First-principles data

RbYCdAs2 in Cmc2_1, (010) surface plane, 22.5 Å film by PBE+rVV10L (remark: doubtful: it includes the strain energy of another functional's geometry) => surface energy 1.0 J/m²
bismuth oxyselenide in I4/mmm, (101) surface plane, 7.4 Å film by LDA => surface energy 0.6 J/m²
PbCdTe2 in R-3m, (10-10) surface plane, 7.8 Å film by PBEsol (remark: doubtful: it includes the strain energy of another functional's geometry) => surface energy 0.4 J/m²
fluorite cadmium difluoride, (111) surface plane, 9.3 Å film by WC (remark: doubtful: it includes the strain energy of another functional's geometry) => surface energy 0.5 J/m²
AlB2-type lutetium diboride in P6/mmm, (11-20) surface plane, 9.6 Å film by PBEsol => surface energy 2.8 J/m²
ordered Al0.5Ga0.5N in P3m1, (11-20) surface plane, 4.8 Å film by PBE => surface energy 2.0 J/m²
TiFeS2 in P-3m1, (10-10) surface plane, 11.6 Å film by PET-OMat-S (machine-learned potential) => surface energy 0.5 J/m²
H2Cd2O2BrCl in P3m1, (11-20) surface, 5.5 Å film by r2SCAN (remark: doubtful: it includes the strain energy of another functional's geometry) => surface energy 0.4 J/m²
α-PbO2-type germanium(IV) oxide, (001) surface plane, 9.7 Å film by PBE (remark: doubtful) => surface energy 1.0 J/m²
ordered In0.8Al0.2Sb in R3m, (11-20) surface plane, 6.8 Å film by PBEsol => surface energy 0.5 J/m²
Bi2Se in P-3m1, (10-10) surface plane, 10.8 Å film by r2SCAN+D3(BJ)-ATM (remark: doubtful: it includes the strain energy of another functional's geometry) => surface energy 0.5 J/m²
B11 TiCu, (001) surface plane, 11.7 Å film by PBEsol => surface energy 2.7 J/m²
Cu2InAlO4 in P-3m1, (10-10) surface plane, 10.8 Å film by SevenNet-l3i5 (machine-learned potential) => surface energy 0.4 J/m²
Au in Fm-3m, (111) surface, 14.2 Å film by PBE (remark: doubtful: it includes the strain energy of another functional's geometry) => surface energy 0.7 J/m²; vs measured: Au (Fm-3m): mean surface energy = 1.4 J/m² (solid-vapor)
CaAg in Cmcm, (100) surface plane, 4.1 Å film by vdW-DF-C09 => surface energy 1.0 J/m²
rock-salt aluminium nitride, (110) surface plane, 4.3 Å film by PBE => surface energy 3.6 J/m²
titanium(IV) oxide-II, (001) surface plane, 4.9 Å film by Buckingham (force field) => surface energy 1.8 J/m²; vs measured: TiO2 (rutile, P42/mnm): mean surface energy = 2.2 J/m² (calorimetry)
wurtzite lithium chloride, (10-10) surface plane, 3.4 Å film by PBE => surface energy 0.1 J/m²
AuAlAsBr in Cc, (010) surface plane, 13.7 Å film by r2SCAN+D4 (remark: doubtful: it includes the strain energy of another functional's geometry) => surface energy 0.4 J/m²
RbTlTe in Pnma, (010) surface, 10.2 Å film by r2SCAN+D3(BJ) (remark: doubtful: it includes the strain energy of another functional's geometry) => surface energy 0.3 J/m²
ordered Hf0.5Ti0.5O2 in P2_1/m, (010) surface plane, 7.7 Å film by optB88-vdW (remark: doubtful: it includes the strain energy of another functional's geometry) => surface energy 0.6 J/m²
yttrium orthotantalate in P2_1/c, (010) surface plane, 9.9 Å film by PBEsol => surface energy 1.1 J/m²
SrCu2Ga in R-3m, (11-20) surface plane, 4.2 Å film by PBE+D3(BJ) (remark: doubtful: it includes the strain energy of another functional's geometry) => surface energy 1.1 J/m²
CoNiSi2 in Pmn2_1, (100) surface plane, 4.7 Å film by PBEsol => surface energy 2.3 J/m²
CaBeTiPb2 in P4/nmm, (100) surface, 4.5 Å film by r2SCAN (remark: doubtful: it includes the strain energy of another functional's geometry) => surface energy 0.7 J/m²
InAl2As3 in P3m1, (11-20) surface, 6.2 Å film by PBE (remark: doubtful: it includes the strain energy of another functional's geometry) => surface energy 0.6 J/m²
h-TiAl2, (100) surface plane, 3.9 Å film by MACE-MPA-0 (machine-learned potential) => surface energy 1.7 J/m²
β-trigermanium tetranitride in P6_3/m, (0001) surface plane, 6.2 Å film by PBE+D3(BJ) (remark: doubtful: it includes the strain energy of another functional's geometry) => surface energy 2.1 J/m²
AuCu2Sn in Cmcm, (001) surface plane, 8.8 Å film by PBEsol => surface energy 1.0 J/m²
tetragonal tungsten silicide in I4/mmm, (100) surface plane, 6.5 Å film by optB88-vdW (remark: doubtful: it includes the strain energy of another functional's geometry) => surface energy 2.8 J/m²
CdZnTe2 in R3m, (11-20) surface, 8.9 Å film by MACE-MPA-0 (machine-learned potential) => surface energy 0.2 J/m²
Ag3SnP7 in P21/m, (010) surface, 5.5 Å film by MACE-MPA-0 (machine-learned potential) => surface energy 0.5 J/m²